Computed values

## Ta2W2C3 in R-3m
r2SCAN results
density: 15.45 g/cm³
energy above competing phases: 71 meV/atom
cohesive energy: 8.19 eV/atom
states at Fermi level: 0.31 per eV per atom

## Mg3SbP in R3c, rhombohedral
r2SCAN+rVV10 results
density: 3.23 g/cm³
cohesive energy: 2.96 eV/atom

## NaHgAs (sodium mercury arsenide) in Pnma, orthorhombic
r2SCAN+rVV10 results
density: 7.29 g/cm³
energy above competing phases: 14 meV/atom
cohesive energy: 1.97 eV/atom
states at Fermi level: 0.05 per eV per atom

## Nb10V7Ge3 (niobium vanadium germanide) in C2/m, monoclinic
r2SCAN results
density: 7.86 g/cm³
cohesive energy: 5.65 eV/atom
states at Fermi level: 1.033 per eV per atom

## Ba2CuTaTe5 (barium copper tantalum telluride) in P1, triclinic
r2SCAN results
density: 6.23 g/cm³
energy above competing phases: 81 meV/atom
cohesive energy: 4.09 eV/atom
states at Fermi level: 0.27 per eV per atom

## YNiNbO5 (yttrium nickel niobium oxide) in C2/m, monoclinic
r2SCAN+U results
density: 5.74 g/cm³

## Ag2MgHfO4 (silver magnesium hafnium oxide) in C2/m, monoclinic
r2SCAN results
density: 7.40 g/cm³
cohesive energy: 5.36 eV/atom

## AlCr4SiS8 in P21, monoclinic
r2SCAN+U results
density: 3.20 g/cm³
energy above competing phases: 32 meV/atom
states at Fermi level: 0.10 per eV per atom

## CrTh2N3 (chromium thorium nitride) in Immm, orthorhombic
r2SCAN results
density: 10.55 g/cm³
energy above competing phases: -83 meV/atom
cohesive energy: 6.57 eV/atom
states at Fermi level: 0.12 per eV per atom
lab value: density 10.623 g/cm³ (U2CrN3 type, X-ray density)

## BiPtS3 in P-1
r2SCAN+rVV10 results
density: 7.79 g/cm³
energy above competing phases: 128 meV/atom
cohesive energy: 3.92 eV/atom

## Cu4FeS4 (copper iron sulfide) in I-42m, tetragonal
r2SCAN results
density: 4.86 g/cm³
energy above competing phases: 3 meV/atom
cohesive energy: 3.95 eV/atom
states at Fermi level: 0.30 per eV per atom

## MnRhBe2 intermetallic in Fm-3m, cubic
r2SCAN results
density: 6.92 g/cm³
energy above competing phases: 4 meV/atom
cohesive energy: 4.56 eV/atom
states at Fermi level: 0.25 per eV per atom

## CuO (copper oxide) in P42/m, tetragonal
r2SCAN results
density: 6.62 g/cm³
energy above competing phases: 52 meV/atom
cohesive energy: 4.09 eV/atom
lab value: CuO (C2/c): density 6.45 g/cm³ (298 K), cohesive energy 744.8 kJ/mol (298 K)

## SrNb2CS2 in P4/mmm, tetragonal, no spin
r2SCAN results
density: 5.08 g/cm³
cohesive energy: 5.56 eV/atom
states at Fermi level: 0.619 per eV per atom

## Sb3Te7 in C2
r2SCAN+rVV10 results
density: 6.33 g/cm³
energy above competing phases: 12 meV/atom
cohesive energy: 2.68 eV/atom

## AgV2O5 (silver vanadium oxide) in Pnma, orthorhombic
r2SCAN+U results
density: 4.36 g/cm³
energy above competing phases: 11 meV/atom

## Sn(OH)Br in P21/c, monoclinic
r2SCAN+rVV10 results
density: 4.60 g/cm³
energy above competing phases: -7 meV/atom
cohesive energy: 3.63 eV/atom

## InAlSn intermetallic in P-3m1, trigonal
r2SCAN results
density: 6.14 g/cm³
cohesive energy: 3.03 eV/atom
states at Fermi level: 0.41 per eV per atom

## FePO4 in I41md, tetragonal
r2SCAN+U results
density: 4.63 g/cm³
lab value: FePO4 (α, P3121): density 3.05 g/cm³

## YRu3P4 (yttrium ruthenium phosphide) in P-1, triclinic
r2SCAN+rVV10 results
density: 6.93 g/cm³
energy above competing phases: 205 meV/atom
cohesive energy: 5.60 eV/atom
states at Fermi level: 0.31 per eV per atom

## Hg2ZnS3 in Cc
r2SCAN+rVV10 results
density: 6.70 g/cm³
energy above competing phases: 35 meV/atom
cohesive energy: 2.52 eV/atom

## ThFeCo3Ir intermetallic in P-6m2, hexagonal
r2SCAN results
density: 11.80 g/cm³
energy above competing phases: 273 meV/atom
cohesive energy: 5.48 eV/atom
states at Fermi level: 0.97 per eV per atom

## Ni2InSb3 (nickel indium antimonide) in P21, monoclinic
r2SCAN+rVV10 results
density: 8.00 g/cm³
energy above competing phases: 85 meV/atom
cohesive energy: 3.64 eV/atom
states at Fermi level: 0.39 per eV per atom

## AlZrF7 (aluminum zirconium fluoride) in C2/m, monoclinic, no spin
r2SCAN+U+rVV10 results
density: 3.98 g/cm³